{"compound": "SiAl₇", "space_group": "#123", "system": "Hg_Si, 1 in 8", "method": "GGA-PBEsol", "electronic density of states near the Fermi level (within about 0.4 eV) [states/eV per atom]": 0.408}
{"compound": "alpha-Sn", "space_group": "Fd-3m", "system": "As substituting for Sn, 1 in 32", "method": "GGA-PBEsol", "electronic density of states near the Fermi level (within about 0.4 eV) [states/eV per atom]": 0.140}
{"compound": "TiZr₂Se₆", "space_group": "#12", "system": "La_Zr, 1 in 6", "method": "rev-vdW-DF2", "electronic density of states near the Fermi level (within about 0.4 eV) [states/eV per atom]": 0.258}
{"compound": "Bi₂K", "space_group": "#227", "system": "Sb_Bi, 1 in 16", "method": "LDA", "remark": "doubtful: the k-mesh, or the interpolation on it, may be too coarse", "electronic density of states near the Fermi level (within about 0.4 eV) [states/eV per atom]": 0.268}
{"compound": "molybdenum ditelluride", "system": "nanosheet", "method": "r²SCAN", "electronic density of states near the Fermi level (within about 0.4 eV) [states/eV per atom]": 0.237}
{"compound": "W₆TlO₁₈", "space_group": "#183", "method": "revPBE", "remark": "doubtful", "electronic density of states near the Fermi level (within about 0.4 eV) [states/eV per atom]": 0.080}
{"compound": "Pd₆Si₂Ge", "space_group": "#174", "method": "LDA (VWN)", "electronic density of states near the Fermi level (within about 0.4 eV) [states/eV per atom]": 0.224}
{"compound": "B2 ruthenium aluminide", "system": "Fe_Ru, 1 in 16", "method": "GGA-PBEsol", "electronic density of states near the Fermi level (within about 0.4 eV) [states/eV per atom]": 0.716, "spin polarization near the Fermi level [%]": -9.98, "total spin magnetic moment of the cell [Bohr magnetons]": 3.278, "largest atomic spin magnetic moment [Bohr magnetons]": 2.254}
{"compound": "TiTaO4", "space_group": "Cmmm", "method": "GGA-PBEsol", "remark": "doubtful", "electronic density of states near the Fermi level (within about 0.4 eV) [states/eV per atom]": 0.478, "spin polarization near the Fermi level [%]": 32.03}
{"compound": "Cu₂CeSiGe", "space_group": "#107", "system": "Ni_Cu, 25% Ni", "method": "GGA-PBE", "electronic density of states near the Fermi level (within about 0.4 eV) [states/eV per atom]": 1.388}
{"compound": "WN", "space_group": "P63mc", "system": "(10-10) surface, 7.5 Å film", "method": "GGA-PBEsol", "electronic density of states near the Fermi level (within about 0.4 eV) [states/eV per atom]": 0.577}
{"compound": "Hf4S2Se3Te3", "space_group": "P3m1", "system": "Nb substituting for Hf (site 3 of 4), 1 in 12", "method": "r²SCAN+D3(BJ)", "remark": "doubtful", "electronic density of states near the Fermi level (within about 0.4 eV) [states/eV per atom]": 0.202}